4H-SiC, phosphorus–carbon defect pair (P_Si–C_i), 4H polytype, charge +1, spin 1, on the hexagonal site of Si, about Cs symmetry, nucleus: C with 4 Si at 1.84 to 1.90 Å, 3.67 Å from the atom with the most spin, mean of 2 alike | PBEsol on HSE06 geometries | isotropic ¹³C hyperfine coupling constant 13.6 MHz | ¹³C anisotropic hyperfine parameter b (A∥ = a + 2b) 1.76 MHz | spin density integrated over the atom's Voronoi cell 0.036 electrons